{"formula": "alpha-cristobalite SiO₂ (101) surface carrying 4.9 × 10¹⁴ single silanols/cm²", "case": "band of the antisymmetric C-H stretch of CH3 bonded to N (the 3rd highest in wavenumber of 3 such; one mode per cell) at the reacting site after the step Hf-O-H* + SiH(NMe2)3 → Hf-O-SiH(NMe2)2* + HNMe2 (earlier: HfCl4 binds at O-H and loses Cl as HCl, then H2O replaces the grafted group's Cl with OH, releasing HCl (three times)), cell area 1.6 nm²", "xc": "rev-vdW-DF2", "remark": "not checked against measurements; the product may have lower forms", "infrared intensity (per cell, field normal to the surface) [km/mol]": 0.4}